Formula; Space group; Theory; Remark; E_f [eV/atom]
Sn2GeSi; R3m; r2SCAN+D3(BJ); doubtful: it includes the strain energy of another functional's geometry; 0.10
CdSn₂O₃; Cm; PBE; -; -1.19
SnGeO₄; P2; PBEsol+D3(BJ); doubtful: it includes the strain energy of another functional's geometry; -1.56
Y₂Sc₆AlInN₁₀; Pm; PBEsol; -; -1.68